{"compound": "Au2S4SnSr(010) slab", "space_group": "I222, no. 23", "system": "t_film = 15.2 Å", "method": "GGA-PBEsol", "calculated Eg^dir [eV]": 1.066}
{"compound": "Cu3Sn(100) slab", "space_group": "I4/mmm, no. 139", "system": "t_film = 7.7 Å", "method": "r2SCAN meta-GGA", "remark": "doubtful", "density of states N(E) averaged over approximately EF ± 0.2 eV [states/eV per atom]": 0.412}
{"compound": "AuBaSbTe3", "space_group": "P21/m, no. 11", "method": "r2SCAN meta-GGA", "me* [m_0]": 0.24}
{"compound": "GeO4Ti", "space_group": "Pmmm, no. 47", "method": "SevenNet-0 (machine-learned potential)", "formation energy per atom [eV/atom]": -2.3}
{"compound": "Mg3Bi2", "system": "(0001) film, about 14 Å thick, with Sb for the outermost Bi", "method": "HSE12s", "calculated band gap Eg [eV]": 0.7}
{"compound": "ZrTi4Ir", "space_group": "C2/m", "system": "(010) surface, 9.0 Å film", "method": "HSE12", "calculated band gap Eg [eV]": 0.0}
{"compound": "MgCoGe", "space_group": "P4/nmm", "system": "(100) surface, 13.4 Å film", "method": "GGA-PBEsol", "work function Φ [eV]": 4.3}
{"compound": "Co2GaY2", "space_group": "C2/c, no. 15", "method": "DFT-LDA", "remark": "doubtful: it includes the strain energy of another functional's geometry", "formation energy per atom [eV/atom]": -0.4}
{"compound": "AlGa2P3(100) slab", "space_group": "C2, no. 5", "system": "t_film = 5.8 Å", "method": "r2SCAN meta-GGA", "specific surface energy [J/m2]": 1.1}
{"compound": "Ti2WGe2", "space_group": "P4/mbm", "system": "neutral Ti vacancy, 30-atom cell, from the pure elements", "method": "HSE06 hybrid DFT", "remark": "doubtful: it includes the strain energy of another functional's geometry", "E_form [eV]": 3.1}
{"compound": "Cr9Ru4", "space_group": "R-3m, no. 166", "system": "platinum atom occupying a ruthenium lattice site (16-fold site), on 1 of 16 sublattice sites", "method": "r2SCAN meta-GGA", "density of states N(E) averaged over approximately EF ± 0.4 eV [states/eV per atom]": 0.974}
{"compound": "Br4Cl2Rb3Tl3", "space_group": "Cm, no. 8", "method": "DFT-LDA", "remark": "doubtful: it includes the strain energy of another functional's geometry", "ΔH_mix relative to Tl3ClBr2 (P-3m1) and Rb3ClBr2 (P-3m1) [meV atom⁻¹]": -3.379}